Task: estimate the r2SCAN result for ordered CdSe0.25S0.75 (P-43m) (temperature: 300, grain: 50).
Answer: lattice thermal conductivity in its best direction at 300 K by the Boltzmann equation in r2SCAN 8.83 W/(m K), mean lattice thermal conductivity with one isotope of each element at 300 K by the Boltzmann equation in r2SCAN 9.01 W/(m K), share of the heat-carrying phonons' scattering that is by four-phonon collisions at 300 K by the Boltzmann equation in r2SCAN 33.4 %, free path beyond which half of the heat is carried at 300 K by the Boltzmann equation in r2SCAN 199.0 nm, lattice thermal conductivity along a at 300 K by the Boltzmann equation in r2SCAN 8.83 W/(m K) and lattice thermal conductivity along b at 300 K by the Boltzmann equation in r2SCAN 8.83 W/(m K)

Q: What does r2SCAN give for ordered Ge0.5Si0.5As (Cm)?
A: The static dielectric constant is 10.2.

Task: estimate the r2SCAN result for Ba4O12Ta3Ti (P4/mmm).
Answer: least plasma energy over polarisations 2.96 eV, ratio of the second-greatest to the greatest of the three principal plasma energies 1, share of sunlight that a flat surface absorbs 48 %, transmittance of daylight through a film 10 nm thick 95 %, plasmonic quality −ε1/ε2 at 633 nm 0.00 and reflectance at 633 nm 18 %

Q: What does HSE06 give for AlF6Sc (P312) (temperature: 300)?
A: The lattice thermal conductivity along c at 300 K by the Boltzmann equation in HSE06 is 15.67 W/(m K).